First-principles data

an O vacancy near the interface of SiO2 on 4H-SiC(11-20), 3.9 Å into the amorphous SiO2 from interface 1, at a site bonded to 2 Si
functional: DFT-r2SCAN
remark: one site in one model; one charge is only metastable; not converged with the cell's size; the same calculation in HSE06 missed its lab check
(+2/0) charge transition level above the VBM of 4H-SiC: -0.85 eV